Calculated properties

Task: estimate the r2SCAN+D3(BJ) result for trigonal ordered TiS1.5Te0.5 [P3m1, No. 156] (at 2 GPa).
Answer: near-Fermi-level density of states (DOS, window half-width ≈ 0.2 eV) 0.315 states/eV per atom

Task: estimate the LAK result for tetragonal lanthanum bismuth selenide (La5BiSe4) [I4/m, No. 87].
Answer: near-Fermi-level density of states (DOS, window half-width ≈ 0.2 eV) 0.528 states/eV per atom

Task: estimate the DFT (r2SCAN) result for Sb3Se2S2 [C2/m].
Answer: near-Fermi-level density of states (DOS, window half-width ≈ 0.2 eV) 0.296 states/eV per atom

Q: What does rSCAN give for tetragonal Mg4Pd3In intermetallic [P4/mmm, No. 123] (uniaxially strained by +2.4% along [001], zero transverse strain)?
A: The near-Fermi-level density of states (DOS, window half-width ≈ 0.2 eV) is 0.316 states/eV per atom.

Task: estimate the DFT-PBEsol result for Ti3SnO [Pm-3m].
Answer: near-Fermi-level density of states (DOS, window half-width ≈ 0.2 eV) 1.268 states/eV per atom, degree of spin polarisation around EF 3.81 %, isotropic shear modulus μ (Hill approximation) 33.99 GPa, Young's modulus (Voigt–Reuss–Hill average) 95.03 GPa, elastic stiffness constant C11 180.7 GPa and elastic stiffness constant C12 142.1 GPa

Task: estimate the DFT (r2SCAN) result for rhombohedral In2CoNiBi2 intermetallic [R3m, No. 160].
Answer: near-Fermi-level density of states (DOS, window half-width ≈ 0.2 eV) 0.440 states/eV per atom

Q: What does rSCAN give for cubic ruthenium hydride (RuH3) [Pm-3m, No. 221] (at the lattice parameters of FeH3)?
A: The near-Fermi-level density of states (DOS, window half-width ≈ 0.2 eV) is 0.237 states/eV per atom and the Fermi velocity averaged over the Fermi surface is 7.851 10⁵ m/s.

Q: What does TPSS give for hexagonal palladium silicide (Pd2Si) [P6_3/mmc, No. 194] (at 20 GPa)?
A: The near-Fermi-level density of states (DOS, window half-width ≈ 0.2 eV) is 0.396 states/eV per atom.

Q: What does vdW-DF give for Ni6AlTe2 [I4mm] (+3% uniaxial strain along [001])?
A: The near-Fermi-level density of states (DOS, window half-width ≈ 0.2 eV) is 0.592 states/eV per atom.

Task: estimate the DFT-PBEsol result for rhombohedral Co3Ge2Se2 [R-3m, No. 166] (at the lattice parameters of Co3Ge2S2).
Answer: near-Fermi-level density of states (DOS, window half-width ≈ 0.2 eV) 0.642 states/eV per atom

Q: What does rev-vdW-DF2 give for 1T-NbS2 (ε_[0001] = -1.5%, uniaxial)?
A: The near-Fermi-level density of states (DOS, window half-width ≈ 0.2 eV) is 0.582 states/eV per atom, the Fermi velocity averaged over the Fermi surface is 4.572 10⁵ m/s, the energy relative to the unstrained structure is 1.061 meV/atom and the applied uniaxial stress (σ > 0 for tension) is -0.928 GPa.

Task: estimate the DFT (r2SCAN) result for cubic ScNi intermetallic [Pm-3m, No. 221].
Answer: near-Fermi-level density of states (DOS, window half-width ≈ 0.2 eV) 0.652 states/eV per atom, Fermi velocity averaged over the Fermi surface 6.081 10⁵ m/s, isotropic shear modulus μ (Hill approximation) 48.77 GPa, Young's modulus (Voigt–Reuss–Hill average) 128.4 GPa, elastic stiffness constant C11 179.0 GPa and elastic stiffness constant C12 85.87 GPa

Task: estimate the DFT-PBEsol result for rhombohedral BaMgZn2 intermetallic [R3m, No. 160].
Answer: near-Fermi-level density of states (DOS, window half-width ≈ 0.2 eV) 0.747 states/eV per atom and Fermi velocity averaged over the Fermi surface 3.893 10⁵ m/s

Task: estimate the HSEsol result for Nb4PbC2 [R-3m].
Answer: near-Fermi-level density of states (DOS, window half-width ≈ 0.2 eV) 0.527 states/eV per atom

Q: What does DFT-PBEsol give for Mn2Co4SiGe [P4/mmm]?
A: The near-Fermi-level density of states (DOS, window half-width ≈ 0.2 eV) is 0.306 states/eV per atom, the degree of spin polarisation around EF is 97.70 % and the largest atomic spin magnetic moment is 3.045 Bohr magnetons.

Task: estimate the hybrid DFT (HSE06) result for orthorhombic tungsten aluminum oxide (WAlO4) [Cmmm, No. 65].
Answer: near-Fermi-level density of states (DOS, window half-width ≈ 0.2 eV) 0.048 states/eV per atom